DFT results

compound & symmetry & case & theory & remark & ΔE_f [eV] \\
\hline
TaNb3V2C6 & C2/m, monoclinic & neutral interstitial carbon, 36-atom cell, chemical potentials of the pure elements & r²SCAN & doubtful: it includes the strain energy of another functional's geometry & 3.72 \\